Pb3Mg3(TeO6)(PO4)2 (P321) was studied in r²SCAN, where its high-frequency dielectric constant ε∞ (r2SCAN) equals 3.44.

Within r²SCAN, Na2CuTaSe4 (P-42m) is found to have a high-frequency dielectric constant ε∞ (r2SCAN) of 3.17.

Within r²SCAN, Zr2Br3Cl (Pm) is found to have a high-frequency dielectric constant ε∞ (r2SCAN) of 10.14.

Within r²SCAN, Hg2As2PBr (C2/c) is found to have a high-frequency dielectric constant ε∞ (r2SCAN) of 11.07.